First-principles data

We ran PBEsol on HSE06 geometries on the O(i) defect in rutile SnO2 (charge +1, spin 1/2, about C1 symmetry, nucleus: Sn with 6 O at 2.06 to 2.07 Å, 4.27 Å from the atom with the most spin) (remark: the isotropic part lacks core polarization) and found that its isotropic component of the tin-119 hyperfine tensor is 13.4 MHz and its anisotropic ¹¹⁹Sn hyperfine coupling constant b (A∥ = a + 2b) is -0.28 MHz.